With r2SCAN+rVV10, we obtain for RuO4 adsorbed on methylated amorphous SiO2 with 2.8 × 10¹⁴ Si-CH3/cm² and 1.4 × 10¹⁴ OH/cm² (SiOCH model) (1.45 nm² cell) (remark: a lower, reacted state exists; one patch of a glass that a learned potential made; the slab may have a lower form) a closest O···H contact, O of the molecule to H of the surface of 2.04 angstrom and a sum of the Bader net atomic charges over the adsorbed molecule of -0.03 e.